Calculations on Hf3AlN (space group Cmcm) with GGA-PBEsol yield an average DOS within approximately ±0.4 eV of the Fermi level of 0.498 states/eV per atom.
Calculations on the point defect Cd_Al (next to 12 Al) in CuAl₃ (space group #123) (site fraction 1/24) with r²SCAN+SOC yield an average DOS within approximately ±0.4 eV of the Fermi level of 0.328 states/eV per atom.